| Formula | Space group | Case | Functional | Remark | Result |
|---|---|---|---|---|---|
| LiSnCl3 (lithium trichlorostannate) | No. 1 | - | DD-r2SCANH | - | calculated E_g^dir 5.467 eV |
| Ni2PtCoSi4 | No. 42 | I4mm order with 100% unlike pairs | r2SCAN meta-GGA | - | electronic DOS in a window of about ±0.4 eV centered on the Fermi energy 0.346 states/eV per atom |
| K4Ag3AuZr2S8 | C2 | +1.6% uniaxial strain along [001], other dimensions held | r2SCAN meta-GGA | doubtful | directionally averaged hole effective mass (harmonic mean) 0.781 m_e |
| La2Ir3NiP4 | P-4m2 | - | PBEsol+DMFT | - | largest local d moment surviving at long times in the paramagnet 0.120 μB; instantaneous d-shell moment (maximum over sites) 0.996 μB; m*/m_band 1.097 |
| CdYAsO | No. 129 | - | MACE-MPA-0 (machine-learned potential) | without LO-TO splitting | highest optical phonon frequency at Γ 376 cm⁻¹ |
| Nb4Hf | No. 12 | on the lattice of TiNb4 | r2SCAN meta-GGA | - | electronic DOS in a window of about ±0.2 eV centered on the Fermi energy 1.246 states/eV per atom; G_VRH 41.19 GPa; Hill Young's modulus E_H 115.2 GPa; isotropic Poisson ratio (VRH) 0.398; longitudinal sound velocity v_l (polycrystalline) 4.865 km/s; aggregate shear-wave velocity V_S 2.004 km/s |
| Co2Cu3Mo | No. 187 | - | r2SCAN meta-GGA | - | electronic DOS in a window of about ±0.2 eV centered on the Fermi energy 0.596 states/eV per atom; DOS spin polarization near E_F -33.41 %; highest spin moment of any atom 2.039 μB |
| Li3NbS2Se2 | Cmm2 | +0.8% biaxial strain in the (100) plane | HSE06 hybrid DFT | - | calculated bandgap energy 3.44 eV |
| TaS2 (tantalum disulphide) | No. 42 | - | r2SCAN+D3(BJ) | - | electronic DOS in a window of about ±0.2 eV centered on the Fermi energy 0.748 states/eV per atom; mean carrier speed at the Fermi energy 2.696 10⁵ m/s |
| Al2MnFe4 | No. 166 | at 2 GPa | r2SCAN meta-GGA | - | electronic DOS in a window of about ±0.2 eV centered on the Fermi energy 0.468 states/eV per atom; DOS spin polarization near E_F -20.38 %; highest spin moment of any atom 3.012 μB |
| Rh3Hf2Y2 | No. 166 | - | SevenNet-0 (machine-learned potential) | - | second-order elastic constant C44 27.79 GPa; isotropic Poisson ratio (VRH) 0.399; longitudinal sound velocity v_l (polycrystalline) 3.413 km/s; aggregate shear-wave velocity V_S 1.398 km/s; elastic Debye temperature θ_D 168.6 K |
| ordered MoSe1.5Te0.25S0.25 | No. 1 | - | rev-vdW-DF2 | doubtful: it includes the strain energy of another functional's geometry | formation energy per atom -0.53 eV/atom |
| MgHgPb2As4 | I-4 | - | WC | - | cell volume per atom 30.1 Å^3/atom |
| BaSe2Te | No. 113 | - | AM05 | doubtful: it includes the strain energy of another functional's geometry | formation energy per atom -1.05 eV/atom |
| ordered NaSe0.5S0.5 | No. 186 | -0.8% biaxial strain in the (10-10) plane | HSE06 hybrid DFT | - | calculated bandgap energy 1.88 eV |
| Ir5CoSi3 | No. 119 | - | GGA-PBEsol | - | D_calc 14.35 g/cm³; mean NN distance 2.388 Å; a 3.923 Å; lattice parameter c 16.61 Å; mean first-shell distance ⟨R⟩ for the Ir site 2.609 Å |